formula & case & theory & remark & Lu substitution energy, bixbyite-structure Lu2O3 consumed and monoclinic ZrO2 produced [eV per Lu] & doping-induced change in the vacuum level difference (dopant-side surface minus opposite surface) [eV] \\
\hline
unsupported 6-cation-layer ZrO2 (001) slab cleaved from the monoclinic P21/c phase & bare 2×1 supercell of 54 Å² with 2 Lu substituting for Zr and 1 O vacancy, dopants in cation layer 2 from the surface & PBEsol on r2SCAN+rVV10 geometries & not checked against measurements; includes a move of the O vacancy to the surface & 0.092 & -1.31 \\